r2SCAN ΔSCF on r2SCAN+rVV10 geometries gives a Cl atom (in Cl2MoO; bonded to Mo, and to Ir of the surface) of the adsorbed product of the step MoO2Cl2 → MoOCl2* + O* on bare Ir(111) (coverage 0.98 per nm²) (remark: not checked against measurements; the product may have lower forms) a Cl 2p3/2 binding energy shift relative to Cl bonded to Mo in gas-phase MoO₂Cl₂ (work function of the adsorbate-free surface added) of -2.35 eV, a Cl 2p3/2 BE shift, initial-state part (adsorbate-free surface WF added, reference: Cl bonded to Mo in gas-phase MoO₂Cl₂) of 0.75 eV and an electronic relaxation part of the work-function-corrected chlorine 2p3/2 XPS shift vs. Cl attached to Mo in MoO₂Cl₂ vapour (Φ of the adsorbate-free surface added) of -3.10 eV.
r2SCAN ΔSCF on r2SCAN+rVV10 geometries gives a Cl atom (bonded to Ti of the surface) of reacted SiH3Cl (split into SiH3 (on Si and Ti) and Cl (on Ti)) on pristine C54 TiSi₂(001) (coverage 0.64 per nm²) (remark: not checked against measurements; the thin slab distorts; the surface is metastable, as it has a lower form; other products may be lower) a Cl 2p3/2 binding energy shift relative to Cl bonded to Si in gas-phase SiH₃Cl (work function of the adsorbate-free surface added) of -4.49 eV, a Cl 2p3/2 BE shift, initial-state part (adsorbate-free surface WF added, reference: Cl bonded to Si in gas-phase SiH₃Cl) of -1.37 eV and an electronic relaxation part of the work-function-corrected chlorine 2p3/2 XPS shift vs. Cl attached to Si in SiH₃Cl vapour (Φ of the adsorbate-free surface added) of -3.12 eV.
r2SCAN ΔSCF on r2SCAN+rVV10 geometries predicts that a Cl atom (in Cl2Zr; bonded to Zr, and to Ga of the surface) of the adsorbed product of the step O-H* + O-ZrCl3* → (O)2ZrCl2* + HCl (earlier: ZrCl4 binds at O-H and loses Cl as HCl) on amorphous InGaZnO4 with 6.9 OH per nm² (coverage 0.86 per nm²) (remark: not checked against measurements; one small patch, and a learned potential made the glass; the surface is metastable, as it has a lower form; the product may have lower forms) has a ΔBE(Cl 2p3/2) vs. Cl bonded to Zr in ZrCl₄(g) of -2.65 eV, a Cl 2p3/2 binding-energy shift excluding final-state relaxation, relative to Cl bound to Zr in gaseous ZrCl₄ of -1.51 eV and a final-state effect on the Cl 2p3/2 core-electron binding energy shift from Cl bonded to Zr in gaseous ZrCl₄ of -1.14 eV.
r2SCAN ΔSCF on r2SCAN+rVV10 geometries predicts that a Cl atom (bonded to H, and to Ti of the surface; donating an H bond to O) of intact adsorbed HCl on bare anatase TiO2(101) (coverage 0.86 per nm²) (remark: not checked against measurements) has a ΔBE(Cl 2p3/2) vs. Cl bonded to H in HCl(g) of -1.77 eV, a Cl 2p3/2 binding-energy shift excluding final-state relaxation, relative to Cl bound to H in gaseous HCl of 0.37 eV and a final-state effect on the Cl 2p3/2 core-electron binding energy shift from Cl bonded to H in gaseous HCl of -2.14 eV.
PBEsol ΔSCF on r2SCAN+rVV10 geometries predicts that a Cl atom (in Cl2HHfO; bonded to Hf; one of 2 alike) of the adsorbed product of the step O-HfCl3* + H2O → O-HfCl2(OH)* + HCl (earlier: HfCl4 binds at O-H and loses Cl as HCl) on OH-terminated m-HfO₂(001) (7.6 bridging OH nm⁻²) (coverage 0.95 per nm²) (remark: not checked against measurements; the product may have lower forms) has a ΔBE(Cl 2p3/2) vs. Cl bonded to Hf in HfCl₄(g) of -2.73 eV.
HSE06 ΔSCF on r2SCAN+rVV10 geometries predicts that a Cl atom (in ClH2Si; bonded to Si, and to Al of the surface) of reacted SiH2Cl2 (split into ClH2Si (on Al and F) and Cl (on Al)) on F-covered AlN(0001) (3 F per 4 topmost Al) (coverage 1.00 per nm²) (remark: not checked against measurements; the slab has an unscreened polarization field; other products may be lower) has a ΔBE(Cl 2p3/2) vs. Cl bonded to Si in SiH₂Cl₂(g) of 0.70 eV.
RPBE ΔSCF on r2SCAN+rVV10 geometries predicts that a Cl atom (bonded to Ta) of intact adsorbed TaCl5 on bare TiN (100) substrate (coverage 0.86 per nm²) (remark: not checked against measurements; a charge-transfer final state, so the main line may lie higher) has a ΔEB(Cl 2p3/2) + Φ(adsorbate-free surface), relative to the average over 5 Cl bonded to Ta in gaseous TaCl₅ of -5.25 eV.
r2SCAN ΔSCF on r2SCAN+rVV10 geometries gives a Cl atom (in CH3AlCl; bonded to Al, and to Ga of the surface) of reacted AlMe2Cl (split into CH3AlCl (on Ga and O) and CH3 (on Ga)) on bare β-Ga2O3(010) (coverage 0.73 per nm²) (remark: not checked against measurements; the surface is metastable, as it has a lower form; other products may be lower) a ΔBE Cl 2p3/2 vs. gaseous AlMe2Cl reference (Cl bonded to Al) of 0.53 eV, an initial-state part of the Cl 2p3/2 shift (relative to Cl bonded to Al in gaseous AlMe2Cl) of 1.99 eV and a final-state (screening) part of the Cl 2p3/2 shift (relative to Cl bonded to Al in gaseous AlMe2Cl) of -1.46 eV.
PBEsol ΔSCF on r2SCAN+rVV10 geometries predicts that a Cl atom (bonded to Ga of the surface) of reacted Si2Cl6 (split into Cl4Si2 (on Ga and N) and 2 × Cl (on Ga)) on bare GaN (10-10) substrate (coverage 1.01 per nm²) (remark: not checked against measurements; other products may be lower) has a ΔBE(Cl 2p3/2) vs. Cl bonded to Si in Si₂Cl₆(g) of -3.53 eV.
HSE06 ΔSCF on r2SCAN+rVV10 geometries predicts that a Cl atom (bonded to C of the surface) of reacted BCl3 (split into BCl2 (on O) and CH3Cl (with CH3 from the slab, with no bond to the surface)) on α-cristobalite SiO₂(101) slab carrying 4.9 OCH₃ per nm² of surface (coverage 0.61 per nm²) (remark: not checked against measurements; other products may be lower) has a ΔBE(Cl 2p3/2) vs. Cl bonded to B in BCl₃(g) of -2.23 eV.
r2SCAN ΔSCF on r2SCAN+rVV10 geometries gives a Cl atom (in ClHOSn; bonded to Sn) of the adsorbed product of the step O-SnCl3* + H2O → O-SnCl2(OH)* + HCl (earlier: SnCl4 binds at O-H and loses Cl as HCl) on hydroxylated wurtzite ZnO(0001), with 5.6 bridging OH per nm² (coverage 0.92 per nm²) (remark: not checked against measurements; the slab has an unscreened polarization field; the product may have lower forms; less sure, as electrons probably drifted into a level that the hole pulls down) a ΔBE(Cl 2p3/2) vs. Cl bonded to Sn in SnCl₄(g) of -4.04 eV and a final-state effect on the Cl 2p3/2 core-electron binding energy shift from Cl bonded to Sn in gaseous SnCl₄ of -1.12 eV.
r2SCAN ΔSCF on r2SCAN+rVV10 geometries predicts that a Cl atom (in Cl2HSi; bonded to Si; Cl-Si 2.11 Å) of reacted SiHCl3 (split into Cl2HSi (on O) and Cl (on In)) on In₂O₃(111) (bixbyite, clean surface) (coverage 0.56 per nm²) (remark: not checked against measurements; other products may be lower) has a ΔBE(Cl 2p3/2) vs. Cl bonded to Si in SiHCl₃(g) of -0.83 eV, a Cl 2p3/2 binding-energy shift excluding final-state relaxation, relative to Cl bound to Si in gaseous SiHCl₃ of 0.58 eV and a final-state effect on the Cl 2p3/2 core-electron binding energy shift from Cl bonded to Si in gaseous SiHCl₃ of -1.41 eV.
all-electron r2SCAN ΔSCF on r2SCAN+rVV10 geometries gives a Cl atom (bonded to Al; one of 4 alike) of gaseous aluminium trichloride dimer (Al2Cl6) (isolated molecule) (remark: its lab check passed, but lacked some of these elements) a ΔBE(Cl 2p3/2) vs. Cl bonded to H in HCl(g) of -1.20 eV.
PBEsol ΔSCF on r2SCAN+rVV10 geometries predicts that a Cl atom (in Cl4Ta; bonded to Ta, and to 2 Co of the surface; one of 2 alike) of the adsorbed product of the step TaCl5 → TaCl4* + Cl* on bare Co(0001) (coverage 1.19 per nm²) (remark: not checked against measurements; the product may have lower forms) has a ΔEB(Cl 2p3/2) + Φ(adsorbate-free surface), relative to the average over 5 Cl bonded to Ta in gaseous TaCl₅ of -1.85 eV.
r2SCAN ΔSCF on r2SCAN+rVV10 geometries predicts that a Cl atom (bonded to Si, and to Al of the surface; one of 2 alike) of intact adsorbed SiHCl3 on bare Al(111) (coverage 0.91 per nm²) (remark: not checked against measurements; partly dissociated, with a bond stretched by over 18%; at best metastable, as a reacted form is lower) has a Cl 2p3/2 binding energy shift relative to Cl bonded to Si in gas-phase SiHCl₃ (work function of the adsorbate-free surface added) of -3.80 eV, a Cl 2p3/2 BE shift, initial-state part (adsorbate-free surface WF added, reference: Cl bonded to Si in gas-phase SiHCl₃) of -0.86 eV and an electronic relaxation part of the work-function-corrected chlorine 2p3/2 XPS shift vs. Cl attached to Si in SiHCl₃ vapour (Φ of the adsorbate-free surface added) of -2.94 eV.
RPBE ΔSCF on r2SCAN+rVV10 geometries gives a Cl atom (bonded to Si, and to Rh of the surface; one of 3 alike) of intact adsorbed SiHCl3 on clean (111) surface of rhodium (coverage 1.01 per nm²) (remark: not checked against measurements; at best metastable, as a reacted form is lower) a Cl 2p3/2 binding energy shift relative to Cl bonded to Si in gas-phase SiHCl₃ (work function of the adsorbate-free surface added) of -1.16 eV.
r2SCAN ΔSCF on r2SCAN+rVV10 geometries predicts that a Cl atom (in Cl3Hf; bonded to Hf; one of 3 alike) of reacted HfCl4 (split into Cl3Hf (on F) and Cl (on Al)) on fluorinated α-Al2O3(1-102), with 8.2 terminal F and 8.2 bridging F per nm² (coverage 0.82 per nm²) (remark: not checked against measurements; the surface is metastable, as it has a lower form; other products may be lower) has a ΔBE(Cl 2p3/2) vs. Cl bonded to Hf in HfCl₄(g) of 1.35 eV, a Cl 2p3/2 binding-energy shift excluding final-state relaxation, relative to Cl bound to Hf in gaseous HfCl₄ of 2.04 eV and a final-state effect on the Cl 2p3/2 core-electron binding energy shift from Cl bonded to Hf in gaseous HfCl₄ of -0.69 eV.
RPBE ΔSCF on r2SCAN+rVV10 geometries gives a Cl atom (bonded to W) of intact adsorbed WOCl4 on bare Mo(110) (coverage 0.89 per nm²) (remark: not checked against measurements; partly dissociated, with a bond stretched by over 18%; at best metastable, as a reacted form is lower; a charge-transfer final state, so the main line may lie higher) a Cl 2p3/2 binding energy shift relative to Cl bonded to W in gas-phase WOCl₄ (work function of the adsorbate-free surface added) of -3.62 eV.
RPBE ΔSCF on r2SCAN+rVV10 geometries gives a Cl atom (bonded to 3 Ti of the surface) of reacted SiMe3Cl (split into C3H7Si (on Ti), 2 × H (on Ti) and Cl (on Ti)) on clean (0001) surface of titanium (coverage 0.84 per nm²) (remark: not checked against measurements; other products may be lower) a core-level Cl 2p3/2 binding-energy shift (relative to Cl bonded to Si in gaseous SiMe3Cl, after adding the adsorbate-free surface's work function) of -1.38 eV.
r2SCAN ΔSCF on r2SCAN+rVV10 geometries gives a Cl atom (bonded to Ge, and to Ru of the surface) of intact adsorbed GeCl4 on (0001) face of ruthenium with 25% of its hcp hollows filled by oxygen in a 2×2 superstructure (coverage 0.99 per nm²) (remark: not checked against measurements; at best metastable, as a reacted form is lower) a Cl 2p3/2 binding energy shift relative to Cl bonded to Ge in gas-phase GeCl₄ (work function of the adsorbate-free surface added) of -1.73 eV, a Cl 2p3/2 BE shift, initial-state part (adsorbate-free surface WF added, reference: Cl bonded to Ge in gas-phase GeCl₄) of 1.11 eV and an electronic relaxation part of the work-function-corrected chlorine 2p3/2 XPS shift vs. Cl attached to Ge in GeCl₄ vapour (Φ of the adsorbate-free surface added) of -2.84 eV.
r2SCAN ΔSCF on r2SCAN+rVV10 geometries gives a Cl atom (bonded to Si, and to Si of the surface) of intact adsorbed SiMe3Cl on clean p(2×2)-reconstructed Si₀.₅Ge₀.₅(100) surface with asymmetric dimers (coverage 0.82 per nm²) (remark: not checked against measurements; one random arrangement of the alloy; at best metastable, as a reacted form is lower) a Cl 2p3/2 binding energy minus that of Cl bonded to Si in gaseous SiMe3Cl of -0.10 eV, an initial-state part of the Cl 2p3/2 shift (relative to Cl bonded to Si in gaseous SiMe3Cl) of 2.21 eV and a final-state (screening) part of the Cl 2p3/2 shift (relative to Cl bonded to Si in gaseous SiMe3Cl) of -2.31 eV.
r2SCAN ΔSCF on r2SCAN+rVV10 geometries predicts that a Cl atom (bonded to Ta) of intact adsorbed TaCl5 on clean (111) surface of copper (coverage 1.14 per nm²) (remark: not checked against measurements; a charge-transfer final state, so the main line may lie higher) has a ΔEB(Cl 2p3/2) + Φ(adsorbate-free surface), relative to the average over 5 Cl bonded to Ta in gaseous TaCl₅ of -3.13 eV and a final-state (screening) part of the Cl 2p3/2 shift (relative to Cl bonded to Ta in gaseous TaCl5, a mean over 5 such atoms, after adding the adsorbate-free surface's work function) of -2.28 eV.
r2SCAN ΔSCF on r2SCAN+rVV10 geometries gives a Cl atom (bonded to Si, and to Si of the surface) of intact adsorbed SiMe3Cl on clean hexagonal 4H-SiC(11-20) (coverage 0.93 per nm²) (remark: not checked against measurements; at best metastable, as a reacted form is lower) a Cl 2p3/2 binding energy minus that of Cl bonded to Si in gaseous SiMe3Cl of 0.49 eV, an initial-state part of the Cl 2p3/2 shift (relative to Cl bonded to Si in gaseous SiMe3Cl) of 2.45 eV and a final-state (screening) part of the Cl 2p3/2 shift (relative to Cl bonded to Si in gaseous SiMe3Cl) of -1.96 eV.
PBEsol ΔSCF on r2SCAN+rVV10 geometries predicts that a Cl atom (bonded to 2 Zr of the surface) of reacted GeCl4 (split into Cl3Ge (on O and Zr) and Cl (on Zr)) on bare monoclinic ZrO2(-111) (coverage 0.75 per nm²) (remark: not checked against measurements; other products may be lower) has a ΔBE(Cl 2p3/2) vs. Cl bonded to Ge in GeCl₄(g) of -3.15 eV.